Calculated properties

r2SCAN gives 8H-SiC an electron band mass of 0.40 m_e. In experiments on SiC (phase not stated), the electron mass is 0.6 m_e.
r2SCAN predicts that BiAm$_{3}$Ru$_{4}$O$_{14}$ [R-3m] has a N(E$_{F}$) including spin-orbit coupling of 0.36 per eV per atom.
r²SCAN+rVV10 predicts that C$_{18}$H$_{20}$N$_{4}$ [P-1] has a Bader partial charge averaged over C sites of 0.24 e, a Bader partial charge averaged over H sites of 0.04 e and a Bader partial charge averaged over N sites of -1.26 e.
r²SCAN+SOC predicts that C$_{7}$H$_{5}$BrO$_{2}$ [C2/c] has a VB spin splitting of 0.00 meV, a valence-band spin-splitting coefficient α of 0.00 eV Å, an energy separation of the spin-split conduction bands of 0.00 meV and a spin-splitting strength α in the conduction band of 0.00 eV Å.
r2SCAN predicts that YPd2Pt [P4/mmm] has a cell volume per atom of 17.2 Å³ per atom.
r²SCAN+rVV10 gives C5H11O6P [P-1] an incompressibility of 13 GPa.
r²SCAN+rVV10 gives UBr2Cl2 [C2/m, no. 12] an electron effective mass parallel to the layers of 5.5 m_e, a conduction-band density-of-states effective mass of 6.3 m_e, an effective density of states in the conduction band at room temperature of 3.9e+20 cm⁻³, an energy separation to the next conduction band of the same spin of 0.08 eV, an effective mass of a hole (m*$_{h}$) of 16 m_e and a hole effective mass parallel to the layers of 11 m_e.
r2SCAN gives 193Ir Mössbauer spectroscopy of BiGaIr2S6 [P21/m, no. 11] an average isomer shift relative to Ir metal of -0.79 mm/s.
r2SCAN gives Mg2InNpO6 [R3] a m$_{h}$* (ab plane) of 5.2 m_e and an effective mass of holes in the c direction of 26 m_e.
r2SCAN gives LiCm2OsO6 [P21/c] a Bader partial charge averaged over Li sites of 0.91 e, a mean net Bader charge per curium atom of 2.14 e, a Bader partial charge averaged over Os sites of 2.23 e and a Bader partial charge averaged over O sites of -1.24 e.
HSE06 gives Cs$_{2}$VTe$_{3}$ [Cmcm] a calculated E$_{gap}$ of 0.72 eV.
r²SCAN+U+rVV10 gives MgV$_{6}$O$_{5}$F$_{19}$ [P1] an occupation n_3d per V atom of 2.7, a VBM-referenced center of mass of the occupied V 3d partial DOS of -4.62 eV, an occupation n_2p per O atom of 4.6, a VBM-referenced center of mass of the occupied O 2p partial DOS of -3.53 eV, an occupation n_2p per F atom of 5.5 and a VBM-referenced center of mass of the occupied F 2p partial DOS of -4.26 eV.